Computed values

formula; space group; method; result; lab value
TbReCo; Cmcm; DFT-r2SCAN; "share of the positive part of the expansion at 300 K that modes with a negative Grüneisen parameter cancel, by r2SCAN 0.00 %; mean linear thermal expansion at 300 K in the full quasi-harmonic approximation by r2SCAN 8.2 10⁻⁶/K; thermal stress on silicon for each kelvin (from the expansion by r2SCAN) 1.06 MPa/K"; -
BaEuF4; P21/m; DFT-r2SCAN; "share of the positive part of the expansion at 300 K that modes with a negative Grüneisen parameter cancel, by r2SCAN 0.00 %; mismatch between 17 × 10⁻⁶/K and the mean linear thermal expansion at 300 K by r2SCAN 7.4 10⁻⁶/K"; -
pyrite-type IrO2; -; DFT-r2SCAN; "share of the positive part of the expansion at 300 K that modes with a negative Grüneisen parameter cancel, by r2SCAN 0.00 %; mean linear thermal expansion at 300 K in the full quasi-harmonic approximation by r2SCAN 3.9 10⁻⁶/K; mismatch of the mean linear thermal expansion from 300 to 1000 K with 11 × 10⁻⁶/K by r2SCAN 5.9 10⁻⁶/K"; IrO2 (P42/mnm): linear thermal expansion coefficient = 1.7 10⁻⁶/K (along c, 300 K)
Al7BN8; Cm; DFT-r2SCAN; "share of the positive part of the expansion at 300 K that modes with a negative Grüneisen parameter cancel, by r2SCAN 2 %; mean linear thermal expansion at 300 K in the full quasi-harmonic approximation by r2SCAN 3.6 10⁻⁶/K"; -
Sr2SiO4; Pnma; DFT-r2SCAN; "share of the positive part of the expansion at 300 K that modes with a negative Grüneisen parameter cancel, by r2SCAN 11 %; mean linear thermal expansion at 300 K in the full quasi-harmonic approximation by r2SCAN 7.6 10⁻⁶/K; highest thermal expansion in any direction at 300 K by r2SCAN 13.3 10⁻⁶/K; lowest thermal expansion in any direction at 300 K by r2SCAN 3.0 10⁻⁶/K; thermal expansion along the least expanding axis at 300 K by r2SCAN 3.0 10⁻⁶/K; spread of the thermal expansion among the three axes at 300 K by r2SCAN 10.3 10⁻⁶/K"; -
CaPt3O6; Immm; DFT-r2SCAN; "share of the positive part of the expansion at 300 K that modes with a negative Grüneisen parameter cancel, by r2SCAN 0.00 %; mean linear thermal expansion at 300 K in the full quasi-harmonic approximation by r2SCAN 7.7 10⁻⁶/K"; -
Ca4LuO(BO3)3; Cm; DFT-r2SCAN; "share of the positive part of the expansion at 300 K that modes with a negative Grüneisen parameter cancel, by r2SCAN 3 %; mean linear thermal expansion at 300 K in the full quasi-harmonic approximation by r2SCAN 8.6 10⁻⁶/K; mismatch between 17 × 10⁻⁶/K and the mean linear thermal expansion at 300 K by r2SCAN 8.7 10⁻⁶/K"; -
GaTi3N2; P63/mmc; DFT-r2SCAN; "share of the positive part of the expansion at 300 K that modes with a negative Grüneisen parameter cancel, by r2SCAN 0.00 %; mean linear thermal expansion at 300 K in the full quasi-harmonic approximation by r2SCAN 8.3 10⁻⁶/K"; -
Ni3P2; C2/m; DFT-r2SCAN; "share of the positive part of the expansion at 300 K that modes with a negative Grüneisen parameter cancel, by r2SCAN 0.00 %; mean linear thermal expansion at 300 K in the full quasi-harmonic approximation by r2SCAN 15.4 10⁻⁶/K; thermal stress on silicon for each kelvin (from the expansion by r2SCAN) 3.04 MPa/K"; -
MnGeO4; Pmn21; DFT-r2SCAN; "share of the positive part of the expansion at 300 K that modes with a negative Grüneisen parameter cancel, by r2SCAN 1 %; mean linear thermal expansion at 300 K in the full quasi-harmonic approximation by r2SCAN 5.2 10⁻⁶/K"; -
LiCa3Al6O12; Cmm2; DFT-r2SCAN; "share of the positive part of the expansion at 300 K that modes with a negative Grüneisen parameter cancel, by r2SCAN 25 %; mean linear thermal expansion at 300 K in the full quasi-harmonic approximation by r2SCAN 4.4 10⁻⁶/K"; -
Li2CuP; F-43m; r2SCAN+rVV10; "share of the positive part of the expansion at 300 K that modes with a negative Grüneisen parameter cancel, by r2SCAN 0.00 %; product of Young's modulus and the square of r2SCAN's mean linear expansion at 300 K with dispersion forces 89.0 J/(m³ K²)"; -